* orthorhombic In2PtLa (Cmcm): r2SCAN meta-GGA density 9.84 g/cm³, energy above competing phases 4 meV/atom, cohesive energy 4.50 eV/atom, states at Fermi level 0.67 per eV per atom
* tetragonal LiClO4 (I-4): r2SCAN meta-GGA shear modulus 4 GPa, Young's modulus 10 GPa
* orthorhombic ScCuEuS3 (Cmcm): r2SCAN+rVV10 volume 19.2 Å³/atom
* AlCrF5 (C2/m): r2SCAN+U+rVV10 calculated band gap 2.46 eV